gas-phase reaction HfCp2Cl2 + Si(OH)(CH3)(OSiH3)2 → Hf(OSi(CH3)(OSiH3)2)CpCl2 + CpH, second reactant: a molecular model of a silanol beside a methyl; surface modeled: a low-k organosilicate | ωB97X-D3(BJ) | Hf-C distance (reacting bond in the first reactant) 2.48 Å | Hf-C Mayer bond order (reacting bond in the first reactant) 1.80 | Hirshfeld charge on the Hf in the first reactant 0.51 e | H-O distance (reacting bond in the second reactant) 0.96 Å | H-O Mayer bond order (reacting bond in the second reactant) 0.93
epitaxial Al$_{0.5}$Ga$_{0.5}$N on GaN(0001) with no misfit strain relaxation, model's 8 N atoms bonded to three Ga and one Al in the Al0.5Ga0.5N in a stack | PBEsol on HSE06 geometries (remark: atoms' shifts narrowly missed their lab check; one small model of the interface; the alloy is an ordered stand-in; includes this model's interface dipole) | mean initial-state N 1s binding-energy shift (relative to the mean line inside the GaN) -0.10 eV | lowest initial-state N 1s binding-energy shift (relative to the mean line inside the GaN) -0.11 eV | highest initial-state N 1s binding-energy shift (relative to the mean line inside the GaN) -0.10 eV
rutile-phase TiO$_2$ containing 1 W in place of Ti and 2 N in place of O per 8 formula units, energetically most favorable arrangement found, stress-free monoclinic cell (Cm), referred to ideal rutile axes with a ≤ b | PBEsol on r2SCAN+rVV10 geometries (remark: not checked against measurements) | mean Born effective charge of O along a -3.10 e | mean Born effective charge of O along b -3.10 e | mean Born effective charge of O along c -3.78 e | mean Born effective charge of N along a -3.70 e | mean Born effective charge of N along b -3.70 e | mean Born effective charge of N along c -3.48 e
non-crystalline HfO$_2$ with 6.7 surface OH groups per square nanometer, reaction [C6H6N]* + Ru(tmm)(CO)3 → [C6H6N]Ru(tmm)(CO)2* + CO (Ru(tmm)(CO)3 = tricarbonyl(trimethylenemethane)ruthenium) at a full inhibitor layer of aniline (bound by aniline + OH* → C6H6N* + H2O; 4.2 per nm²), 10 Pa gas pressure, 1.19 nm² cell | transition-state theory on r2SCAN+rVV10 (remark: not checked against measurements; from a constrained structure, not a true saddle; one patch of a glass that a learned potential made; with estimated vibrations) | log10 of the prefactor of the reaction from the adsorbed state in s⁻¹ (250 °C) 13.2 | log10 of the rate constant of the reaction from the adsorbed state in s⁻¹ (250 °C) -28.2
gaseous cyclo[C(CH2CH3)CH2CH2CHCHCH] | PBE0-D3(BJ) | shortest C-H distance 1.080 Å | longest C-H distance 1.10 Å | shortest C-C distance 1.330 Å | longest C-C distance 1.52 Å
a-InGaZnO (In:Ga:Zn = 4:2:3), O atom (bonded to 2 In and 1 Ga; 2.78 Å from the defect) at an O vacancy holding one H (charge +1; as H on metal; the missing O was bonded to 3 In and 1 Zn; nearest metals In at 1.9 Å, Zn at 2.0 Å, In at 2.5 Å, In at 3.1 Å and Zn at 3.5 Å) | LAK on r2SCAN geometries (remark: such values missed their lab check; a learned potential made the glass) | quadrupole coupling C_Q of ¹⁷O 3.72 MHz
a 5-layer stack of MoS2 in AbA CaC BcB AbA BaB stacking, sites lettered from the bottom, anions in capitals | rev-vdW-DF2 with spin-orbit coupling (remark: not checked against measurements) | conduction band minimum relative to the vacuum above (at 0.53 of the way from Γ to K) -4.559 eV | share of the conduction band minimum on layer 1 from the bottom 1 % | share of the conduction band minimum on layer 2 from the bottom 7 % | share of the conduction band minimum on layer 3 from the bottom 24 % | share of the conduction band minimum on layer 4 from the bottom 47 % | share of the conduction band minimum on layer 5 from the bottom 20 %
gas-phase dissociative electron attachment e⁻ + TaCl4(NMe2) → TaCl4 + NMe2⁻ | PBE0-D3(BJ)//ωB97X-D3(BJ) (remark: not checked against measurements) | thermochemical threshold energy at 0 K 2.76 eV